Calculated properties

formula & space group & theory & remark & result \\
\hline
ZnSn$_2$MgO$_4$ & Imm2, #44 & vdW-DF-cx & - & electron effective mass 0.24 m_e \\
WNiO$_4$ & P2/c, #13 & DFT-PBEsol & - & electron effective mass 0.84 m_e \\
PtCo$_4$Nb & F$\bar{4}$3m, #216 & DFT (LDA) & - & polycrystalline longitudinal sound velocity 5.888 km s⁻¹; transverse acoustic velocity v$_T$ in polycrystalline form 3.099 km s⁻¹; elastic-constant Debye temperature T$_D$ 455.1 K \\
Ta2Mo5 & I4/mmm & SevenNet-l3i5 (machine-learned potential) & without LO-TO splitting & ω$_{max}$(Γ) 210 1/cm \\